DFT results

| Crystal | System | Method | Remark | O 1s binding energy shift without final-state effects, relative to the O average in the defect-free film [eV] | Initial-state contribution to the O 1s binding energy shift, referenced to the same atom with no defect present [eV] |
|---|---|---|---|---|---|
| amorphous GaZnO_x (Ga/Zn = 1/1) | O atom (bonded to 1 Ga and 3 Zn; 3.12 Å from the defect) at an O vacancy with one H 2.2 Å away (charge -1; as H on metal; the missing O was bonded to 1 Ga and 3 Zn; the metals nearest to the vacant site are Zn at 1.5 Å, Zn at 1.9 Å, Zn at 2.1 Å, Ga at 2.3 Å and Ga at 3.4 Å) | DFT (r2SCAN) | not checked against measurements; a learned potential made the glass; the structure isn't a minimum in HSE06; metals trap two of the electrons; without the cell's charged background, about 0.2 eV higher per unit of positive charge; with the core hole its sign may differ | -0.05 | 0.04 |
| amorphous InGaZnO_x (In/Ga/Zn molar ratio 4/1/1) | O atom (bonded to 2 In and 1 Ga; 3.16 Å from the defect) at interstitial H (charge +1; as a hydroxyl; nearest metals Zn at 2.4 Å, Zn at 2.5 Å, In at 2.6 Å, Ga at 2.6 Å and Ga at 2.8 Å) | DFT (r2SCAN) | not checked against measurements; a learned potential made the glass; without the cell's charged background, about 0.2 eV higher per unit of positive charge; with the core hole its sign may differ | -0.21 | 0.09 |